DFT results

HSE06 predicts that InAlO<sub>3</sub>(100) surface (space group Pnma) (d<sub>slab</sub> = 7.9 Å) has a surface energy per unit area of 1.50 J/m².
N12 predicts that neutral V<sub>Pd</sub> in Na<sub>2</sub>PdO<sub>3</sub> (space group C2/m) (36-site supercell) has a net spin magnetisation per cell of 3.999 Bohr magnetons and a max. atomic spin moment m<sub>s</sub> of 0.483 Bohr magnetons.
PBEsol gives CrMn<sub>2</sub>C(110) surface (space group Cmcm) (d<sub>slab</sub> = 12.6 Å) (remark: doubtful) an average nearest-neighbor distance of 2.001 Å, a slab thickness d between the centres of the outermost atoms of 12.28 Å and a smallest interatomic separation of 1.963 Å.
HSE06 gives MgVN<sub>2</sub>(10-10) surface (space group R-3m) (d<sub>slab</sub> = 5.8 Å) an electronic DOS in a window of about ±0.2 eV centered on the Fermi energy of 0.092 states/eV per atom, a spin polarization near the Fermi level of 99.75 % and a max. atomic spin moment m<sub>s</sub> of 1.659 Bohr magnetons.
PBEsol gives ScW5 (space group C2/m) an electronic DOS in a window of about ±0.4 eV centered on the Fermi energy of 0.691 states/eV per atom.
r2SCAN predicts that CaY<sub>2</sub>Se<sub>4</sub> (space group P2/m) has a cell length a of 7.045 Å, a b of 4.135 Å and a c-axis lattice parameter of 7.185 Å.
PBEsol gives Mo<sub>2</sub>As<sub>3</sub> (space group P-6m2) a calculated band gap E<sub>g</sub> of 0.00 eV.
WC gives a (100) film of Co3Ga (about 7 Å thick) an electronic DOS in a window of about ±0.2 eV centered on the Fermi energy of 1.460 states/eV per atom, a spin polarization near the Fermi level of -68.39 % and a max. atomic spin moment m<sub>s</sub> of 1.780 Bohr magnetons.
PBEsol predicts that neutral Cu<sub>Al</sub> in Y<sub>3</sub>Cu<sub>2</sub>Al (space group P4/mmm) (24-site supercell) has an electronic DOS in a window of about ±0.4 eV centered on the Fermi energy of 0.773 states/eV per atom.
rMS-RPBEl predicts that a neutral W vacancy (site 3 of 4) in W2Se3Te (space group P3m1) (36-atom cell, from the pure elements) (remark: doubtful: it includes the strain energy of another functional's geometry) has a ΔE<sub>f</sub> of 3.47 eV.
HSE06 predicts that Bi<sub>Ta</sub> in L12 TaIr<sub>3</sub> (space group Pm-3m) (1/8 substitution) has an electronic DOS in a window of about ±0.4 eV centered on the Fermi energy of 0.239 states/eV per atom.
TASK gives Ca<sub>2</sub>C<sub>3</sub> (space group Pnnm) a hole effective mass (harmonic mean over directions) of 1.329 m_0.
HSE06 predicts that Ta<sub>2</sub>Co<sub>3</sub>Si(10-10) surface (space group P6<sub>3</sub>/mmc) (d<sub>slab</sub> = 8.3 Å) (remark: doubtful: it includes the strain energy of another functional's geometry) has a surface energy per unit area of 3.25 J/m².
GAM predicts that Sr<sub>3</sub>CoC<sub>3</sub>N<sub>3</sub>(0001) surface (space group P6<sub>3</sub>/m) (d<sub>slab</sub> = 10.7 Å) (remark: doubtful: it includes the strain energy of another functional's geometry) has a surface energy per unit area of 0.58 J/m².
PET-OMat-S (machine-learned potential) predicts that Bi<sub>As</sub> (next to 4 Y and 2 Zr) in Y<sub>3</sub>ZrAs<sub>4</sub> (space group Cmmm) (1/16 substitution) has an energy of substitution of 1.81 eV.
r2SCAN+SOC gives KTlAu<sub>2</sub>Te<sub>2</sub>(11-20) surface (space group P-3m1) (d<sub>slab</sub> = 11.6 Å) an E<sub>vac</sub> − E<sub>VBM</sub> of 4.55 eV.
MACE-MPA-0 (machine-learned potential) gives Ti5NiGa4 (space group P4/mmm) (remark: without LO-TO splitting) a highest-frequency Γ mode without LO–TO splitting of 258 cm-1.
HISS gives TiVO<sub>4</sub>(010) surface (space group P2<sub>1</sub>/m) (d<sub>slab</sub> = 9.2 Å) (remark: doubtful: it includes the strain energy of another functional's geometry) a surface energy per unit area of 0.69 J/m².
r2SCAN predicts that Ir<sub>Ru</sub> in tetragonal perovskite SrRuO<sub>3</sub> (space group I4/mcm) (1/8 substitution) has an electronic DOS in a window of about ±0.4 eV centered on the Fermi energy of 0.302 states/eV per atom, a spin polarization near the Fermi level of -72.84 %, a net spin magnetisation per cell of 15.03 Bohr magnetons and a max. atomic spin moment m<sub>s</sub> of 1.320 Bohr magnetons.
HSE06 predicts that YbNi<sub>2</sub>Si<sub>2</sub>(100) surface (space group I4/mmm) (d<sub>slab</sub> = 3.9 Å) has a calculated band gap E<sub>g</sub> of 0.00 eV.
r2SCAN+SOC predicts that Ge<sub>Sb</sub> in Zr<sub>5</sub>Ga<sub>2</sub>Sb (space group Fmmm) (1/4 substitution) has an electronic DOS in a window of about ±0.4 eV centered on the Fermi energy of 1.061 states/eV per atom.
HSE06 predicts that Ba<sub>2</sub>CaWO<sub>6</sub>(010) surface (space group C2/m) (d<sub>slab</sub> = 8.8 Å) has an E<sub>vac</sub> − E<sub>VBM</sub> of 6.19 eV.
PBEsol predicts that Ti<sub>4</sub>RuAg(110) surface (space group P4/mmm) (d<sub>slab</sub> = 6.4 Å) has a calculated band gap E<sub>g</sub> of 0.00 eV.
r2SCAN+D3(BJ)-ATM predicts that neutral V<sub>N</sub> in CaZrN<sub>2</sub> (space group R-3m) (28-atom supercell, elemental reference states) has a ΔE<sub>f</sub> of 3.92 eV.